Computed values

Calculations on MoCl5 adsorbed on a full inhibitor layer of CF3C2H4SH (bound by CF3C2H4SH → C3H4SF3* + ½ H2; 5.6 per nm²), less one molecule per cell, on pristine TiN(100) (surface cell area 1.78 nm²) with optB88-vdW//r²SCAN+rVV10 (remark: not checked against measurements; its electronic state is in doubt) yield a molecular adsorption energy (negative if bound) of -0.63 eV.